Computed values

According to PET-MAD-S 1.6 (machine-learned potential), PtPd₄Bi in #12 has a bulk modulus of 150 GPa.
According to PET-OMat-S (machine-learned potential), GdCoSi₃ in #42 has a bulk modulus of 118 GPa.